Simulation summary

Calculations on gaseous B(NHMe)3⁺ (doublet, cation of: tris(methylamino)borane) with ωB97X-D3(BJ) yield a smallest boron–nitrogen internuclear separation (central atom to ligand) of 1.407 angstrom, a longest centre–ligand distance r_max(B–N) of 1.493 angstrom, a min ∠N-B-N of 117 ° and a widest N–B–N angle of 126 °.
Calculations on gaseous B(NH2)3⁺ (doublet, cation of: triaminoborane) with ωB97X-D3(BJ) yield a smallest boron–nitrogen internuclear separation (central atom to ligand) of 1.390 angstrom, a longest centre–ligand distance r_max(B–N) of 1.450 angstrom, a min ∠N-B-N of 111 ° and a widest N–B–N angle of 125 °.
Calculations on BN in P63/mmc (layered hexagonal structure, in tension along [0001], other stresses relaxed) with r2SCAN+rVV10 yield a minimum B–N distance at maximum stress among atoms that are neighbors in the unstrained crystal of 1.44 angstrom and a length of the longest original B–N bond at the stress maximum of 1.44 angstrom.